First-principles data

When W2Pt3Pd [Pmm2] is calculated with DFT (PBEsol), the density of states within about 0.2 eV of the Fermi energy is 0.562 states/eV per atom, the Voigt–Reuss–Hill shear modulus is 148.1 GPa, the VRH-averaged elastic modulus E is 383.3 GPa, the Poisson's ratio (Voigt–Reuss–Hill average) is 0.294, the speed of sound (longitudinal, polycrystalline) is 5.075 km s⁻¹ and the polycrystalline shear wave velocity is 2.741 km s⁻¹. We ran r2SCAN+rVV10 on the Cu_Ge defect in cristobalite-type GeO2 [P4_12_12, tetragonal] (1 out of 8) and found that its cell spin magnetic moment is 3 μ_B and its largest local magnetic moment (spin contribution) is 1.107 μ_B. We ran BEEF-vdW on the Sc6Ge2PTe3 (010) surface [C2/m, monoclinic] (11.8-Å-thick slab) and found that its density of states within about 0.2 eV of the Fermi energy is 0.436 states/eV per atom. When the Lu_Pb defect in tetragonal PbO (1 out of 16) is calculated with MVS, the theoretical largest eigenvalue gap in the neighborhood of the Fermi level is 1.367 eV and the theoretical HOMO-LUMO gap is 0.043 eV. In the lab, undoped PbO (litharge (α, tetragonal), P4/nmm) shows a band gap of 1.9 eV.